SnSrHf2O6 (Amm2) by MACE-MPA-0 (machine-learned potential) => energy of formation -3.10 eV per atom
BaCaSn2O6 (barium calcium tin oxide) (Pm) by DFT-PBEsol => energy of formation -2.26 eV per atom